Cr<sub>2</sub>Sc<sub>2</sub>CSi<sub>2</sub> (#12), neutral silicon on the carbon site, 28-site supercell
functional: r²SCAN
density of states within about 0.4 eV of the Fermi level: 0.407 states/eV per atom

Mg6Sn5Bi (C2/m), Sb substituting for Sn (site 3 of 3), 1 in 10
functional: HSE
density of states within about 0.4 eV of the Fermi level: 0.379 states/eV per atom

Au<sub>6</sub>NiMg (#123), neutral gold on the nickel site, 32-site supercell
functional: HSE
density of states within about 0.4 eV of the Fermi level: 0.283 states/eV per atom

Hf4RhCu (P4/mmm)
functional: r²SCAN
density of states within about 0.4 eV of the Fermi level: 0.649 states/eV per atom